1. low-density a-InGaZnO4 model with ρ = 4.75 g·cm⁻³, O atom (bonded to 1 In and 2 Zn; 2.84 Å from the defect) at an O vacancy holding one H (charge -1; as H on metal; the missing O was bonded to 1 Ga and 2 Zn; nearest metals Ga at 1.8 Å, Zn at 2.3 Å, Zn at 2.7 Å, In at 3.1 Å and Ga at 3.8 Å): LAK on r2SCAN geometries (remark: such values missed their lab check; a learned potential made the glass; metals trap two of the electrons, and in HSE06 such forms are almost never as stable as charge +1) quadrupole coupling C_Q of ¹⁷O 5.13 MHz
2. amorphous In-Zn oxide (In:Zn = 1:1), O atom (of a hydroxyl; neighbours Zn at 2.13 Å (which has 4 O), In at 2.19 Å (6 O), In at 2.20 Å (6 O); H at 1.010 Å; 1.01 Å from the defect) at interstitial H (charge +1; as a hydroxyl; nearest metals Zn at 2.4 Å, Zn at 2.6 Å, In at 2.6 Å, In at 2.8 Å and In at 3.0 Å): LAK on r2SCAN geometries (remark: such values missed their lab check; a learned potential made the glass; the sign means little, as η is near 1) quadrupole coupling C_Q of ¹⁷O 3.99 MHz, field-gradient asymmetry η 0.96
3. amorphous InGaZnO_x (In/Ga/Zn molar ratio 2/2/1), O atom (bonded to 2 Ga and 1 Zn; 2.99 Å from the defect) at interstitial H (charge -1; as a hydroxyl; nearest metals Ga at 2.6 Å, In at 2.6 Å, Ga at 2.6 Å, In at 2.7 Å and Ga at 3.1 Å): LAK on r2SCAN geometries (remark: such values missed their lab check; a learned potential made the glass; it may ionize in a larger cell; metals trap two of the electrons, and in HSE06 such forms are almost never as stable as charge +1) quadrupole coupling C_Q of ¹⁷O 5.50 MHz
4. amorphous InGaZnO_x (In/Ga/Zn molar ratio 3/1/2), O atom (bonded to 2 In and 1 Zn; to 3 In and 1 Zn without the defect; 1.79 Å from the defect) at an O vacancy (charge +2; the missing O was bonded to 3 In; nearest metals In at 2.1 Å, In at 2.2 Å, In at 2.6 Å, In at 2.7 Å and Zn at 3.6 Å): HSE06 on r2SCAN geometries (remark: such values missed their lab check; a learned potential made the glass) quadrupole coupling C_Q of ¹⁷O 5.82 MHz
5. amorphous InGaZnO_x (In/Ga/Zn molar ratio 1/2/1), O atom (bonded to 1 In, 2 Ga and 1 Zn; 2.35 Å from the defect) at an O vacancy holding two H (charge 0; as two H on metals; the missing O was bonded to 1 Ga and 3 Zn; nearest metals Zn at 1.7 Å, Zn at 1.9 Å, Zn at 1.9 Å, Ga at 2.4 Å and In at 3.5 Å): HSE06 on r2SCAN geometries (remark: such values missed their lab check; a learned potential made the glass; includes a lasting rearrangement of the glass) quadrupole coupling C_Q of ¹⁷O -3.24 MHz
6. non-crystalline Ga2O3, O atom (bonded to 3 Ga; 3.58 Å from the defect) at interstitial H (charge -1; as H on metal; nearest metals Ga at 1.7 Å, Ga at 1.8 Å, Ga at 2.6 Å, Ga at 3.2 Å and Ga at 3.4 Å): HSE06 on r2SCAN geometries (remark: such values missed their lab check; a learned potential made the glass; usually not the lowest form at this charge) quadrupole coupling C_Q of ¹⁷O 5.98 MHz
7. amorphous ternary oxide containing gallium and zinc in a mole ratio of 1 to 2, O atom (bonded to 1 Ga and 2 Zn; 2.85 Å from the defect) at an O vacancy (charge +2; the missing O was bonded to 4 Zn; nearest metals Zn at 2.2 Å, Zn at 2.6 Å, Zn at 3.0 Å, Ga at 3.1 Å and Zn at 3.2 Å): r²SCAN (remark: such values missed their lab check; a learned potential made the glass) quadrupole coupling C_Q of ¹⁷O 5.13 MHz, field-gradient asymmetry η 0.52
8. amorphous InGaZnO_x (In/Ga/Zn molar ratio 1/3/2), O atom (bonded to 2 Ga and 1 Zn at 1.83 to 2.21 Å), defect-free quenched configuration #2: r²SCAN (remark: such values missed their lab check; a learned potential made the glass) quadrupole coupling C_Q of ¹⁷O 4.45 MHz, field-gradient asymmetry η 0.70